Compound; System; Functional; Remark; Ionization potential (IP) [eV]
ZnO; sheet, +1.5% biaxial strain in its plane; PBEsol; -; 4.42
GeSb2Se4; 2D form, +2% in-plane uniaxial strain perpendicular to the shortest lattice vector, other dimensions fixed; r2SCAN; doubtful; 4.97